- W2Ru2CuNi3 [Fmmm]: MACE-MPA-0 (machine-learned potential) G_H 107.0 GPa, Young's modulus E in the Hill approximation 281.9 GPa, highest zone-center phonon frequency of the computed cell 253.7 cm^-1, ΔE_mix vs. P4/mmm WRuNi2 and P4/mmm WRuCu2 9.432 meV per atom, ν (Hill average) 0.317, longitudinal wave speed c_L in a polycrystal 5.539 km/s
- tetragonal Ti4VPd3 [P4/mmm, no. 123]: r2SCAN meta-GGA formation energy from the elements -0.4 eV/atom
- CaO2 [C2/c], (010) surface, 7.1 Å film: DFT-LDA ionization energy 4.5 eV
- monoclinic ordered PbS0.2Se0.6Te0.2 [Cm, no. 8], neutral vacancy on the Se sublattice (site 2 of 3), 30-atom host supercell, chemical potentials taken from the elemental phases: HSE06 hybrid DFT (remark: doubtful: it includes the strain energy of another functional's geometry) E_f 2.5 eV
- Ca3SiO [Imma], Cr substituting for Ca (11-fold site), 1 in 18: r2SCAN+rVV10 M_tot per cell 4.031 Bohr magnetons, maximum atom-resolved spin moment 3.390 Bohr magnetons
- TaPd2 [Immm], (100) surface, 5.7 Å film: rev-vdW-DF2 electron work function 4.5 eV
- hexagonal Ca2Zn3Al [P6_3/mmc, no. 194], (10-10)-oriented surface, film thickness 9.6 Å: DFT-LDA (remark: doubtful: it includes the strain energy of another functional's geometry) surface energy γ 1.3 J m⁻²
- tetragonal ordered CdSn0.5Si0.5As2 [I-4, no. 82], (100)-oriented surface, film thickness 12.0 Å: r2SCAN meta-GGA surface energy γ 0.7 J m⁻²
- rhombohedral Ga4Al2PAs5 [R3, no. 146], neutral vacancy on the Al sublattice (site 2 of 2), periodic cell with 48 atoms: HSE06 hybrid DFT (remark: doubtful) M_tot per cell 3 Bohr magnetons
- cubic NaBaSrO6At [F-43m, no. 216]: DFT (PBEsol) (remark: doubtful: the cell and its end members may not have kept one structure) ΔE_mix vs. Fm-3m NaBa2O6At and Fm-3m NaSr2O6At 3.666 meV per atom
- orthorhombic LaCu2Sb2 [Cmme, no. 67]: DFT-LDA DOS within ~0.4 eV of E_F 0.293 states/eV per atom
- YFe4As2 [P42/mnm], P substituting for As, 1 in 8: DFT (PBEsol) (remark: doubtful) energy of substitution -1.1 eV
- orthorhombic Pt8Cu3AgGa4 [Immm, no. 71]: SG4 (remark: doubtful: it includes the strain energy of another functional's geometry) ΔE_mix vs. I4/mmm Pt2CuGa and I4/mmm Pt2AgGa 0.029 meV per atom
- orthorhombic ordered Hg0.4Zn0.6Se0.8Te0.2 [Imm2, no. 44]: DFT (PBEsol) G_H 20.38 GPa, Young's modulus E in the Hill approximation 54.54 GPa, ν (Hill average) 0.338, longitudinal wave speed c_L in a polycrystal 3.537 km/s, polycrystalline transverse sound velocity 1.750 km/s, Debye temperature Θ_D from the average sound velocity 197.5 K
- RuPt5 [P4/mmm], (110) surface, 7.7 Å film: r2SCAN+D3(BJ) electron work function 5.6 eV
- rhombohedral RbCrSe2 [R3m, no. 160], (11-20)-oriented surface, film thickness 7.6 Å: DFT (PBEsol) surface energy γ 0.5 J m⁻²
- Y5PtZn4 [P4/mmm], (101) surface, 3.5 Å film: PET-OMAD-S (machine-learned potential) surface energy γ 1.3 J m⁻²
- RbSnCl3 [P21/m], (100) surface, 22.0 Å film: HSE06 hybrid DFT mean NN distance 2.675 Å, geometric slab thickness excluding atomic radii 20.77 Å, minimum distance between any two atoms 2.473 Å
- HfZrIr6B [F-43m]: HSE06 hybrid DFT DOS within ~0.4 eV of E_F 0.279 states/eV per atom, ΔE_mix vs. Fm-3m Zr2Ir6B and Fm-3m Hf2Ir6B 0.565 meV per atom
- tetragonal Nb5Te4 [I4/m, no. 87], Nb-site Er (12-fold site), 20% Er-doped: DFT (PBEsol) DOS within ~0.4 eV of E_F 1.009 states/eV per atom, spin polarisation of the electronic states near the Fermi level -48.55 %, M_tot per cell 2.508 Bohr magnetons, maximum atom-resolved spin moment 2.616 Bohr magnetons
- triclinic SrAsP2 [P-1, no. 2]: HSE06 hybrid DFT calculated bandgap 1.1 eV
- WRh3 [Pmmn], (100) surface, 6.5 Å film: HLE17 DOS within ~0.2 eV of E_F 1.373 states/eV per atom
- hexagonal Y3IrCu2Al3 [P-62m, no. 189]: SCAN (remark: doubtful: it includes the strain energy of another functional's geometry) formation energy from the elements -0.7 eV/atom
- Pd2AuBi [Fm-3m], (110) surface, 7.0 Å film: r2SCAN+SOC electron work function 4.6 eV
- orthorhombic Sc3Cu [Immm, no. 71], (010)-oriented surface, film thickness 4.8 Å: DFT-LDA (remark: doubtful: it includes the strain energy of another functional's geometry) surface energy γ 1.3 J m⁻²
- trigonal MgBeZnTe3 [P3m1, no. 156], (11-20)-oriented surface, film thickness 10.6 Å: DFT (PBEsol) calculated lowest direct band-gap energy E_dir 2.108 eV
- ScTi5N6 [C2/m]: HSE06 hybrid DFT DOS within ~0.4 eV of E_F 0.303 states/eV per atom
- 1T-hafnium diselenide [P-3m1, no. 164], Hf-site Pb, 1/9 substitution: DFT-LDA (remark: doubtful: it includes the strain energy of another functional's geometry) energy of substitution 4.2 eV
- trigonal ordered Sn0.1875Ge0.75Si0.0625 [P3m1, no. 156]: HSE06 hybrid DFT calculated E_gap (HOMO-LUMO) 0.070 eV
- hexagonal MoCo6Al [P-6m2, no. 187], Co-site Ni (site 2 of 2), 1/18 substitution: HSE06 hybrid DFT DOS within ~0.4 eV of E_F 0.328 states/eV per atom, spin polarisation of the electronic states near the Fermi level 13.61 %, M_tot per cell 26.31 Bohr magnetons, maximum atom-resolved spin moment 1.804 Bohr magnetons
- B2 CoFe [Pm-3m], Re substituting for Co, 1 in 16: PBEsol+DMFT largest lasting magnetic moment of any d shell in the paramagnetic regime 2.404 Bohr magnetons, largest equal-time local magnetic moment of any d shell 2.679 Bohr magnetons
- cubic BaAuGa [P2_13, no. 198], (001)-oriented surface, film thickness 13.8 Å: DFT (PBEsol) calculated bandgap 0.0 eV